First-principles data

A sheet of MoTe2 (two layers, turned 180°, Te over Mo) was studied in DFT (LDA), where its ionization energy equals 5.04 eV. CoCuAs4 (cobalt copper arsenide) in P-1 was studied in DFT (PBE), where its formation energy equals -0.07 eV per atom. A sheet of InS (two layers, parallel, S over S) was studied in DFT (LDA), where its calculated band gap equals 1.37 eV. Ge4S4Se3Te in P3m1 was studied in revPBE+D3(BJ) (remark: doubtful: it includes the strain energy of another functional's geometry), where its formation energy equals -0.27 eV per atom. Within DFT (r2SCAN), an ultrathin sheet of CdCl2 (cadmium chloride) (remark: doubtful: it includes the strain energy of another functional's geometry) is found to have a formation energy of -1.36 eV per atom. A sheet of InGaS2 (two layers, turned 180°, S over a hollow) was studied in PBE+D3(BJ), where its binding energy of the two layers equals 0.283 J/m². Within hybrid DFT (HSE06), an ultrathin sheet of PbHgTe2 (lead mercury telluride) is found to have a calculated smallest direct gap of 1.171 eV. Within PET-OMat-S (machine-learned potential), YAl2Ge2 (yttrium aluminum germanide) in P-3m1 is found to have a formation energy of -0.42 eV per atom. Within DFT (PBEsol), ThNBr (thorium nitride bromide) in P4/nmm (remark: doubtful: it relaxed to a cell whose proportions differ from the given one's by over 8%) is found to have a formation energy of -2.10 eV per atom. Within DFT (LDA), an ultrathin sheet of SnBiSbS4 (bilayer, parallel stacking, S over S) (remark: doubtful) is found to have an ionization energy of 5.94 eV. Within DFT (r2SCAN), calcite-type manganese carbonate (remark: not the ground state) is found to have a magnetic moment of 1.00 μB per atom. An ultrathin sheet of GaSe (gallium selenide) (bilayer, 180° twist, Se on top of Se) was studied in DFT (r2SCAN), where its ionization energy equals 5.87 eV.